| Crystal | Symmetry | Theory | Result |
|---|---|---|---|
| GaAlAsBi | I212121 | r²SCAN | first-shell Al bond distance (max.) 2.727 angstrom |
| InGaBi2 | P4/mmm | PBE | density of states within about 0.2 eV of the Fermi energy 0.537 states/eV per atom; average Fermi velocity 9.634 10⁵ m/s |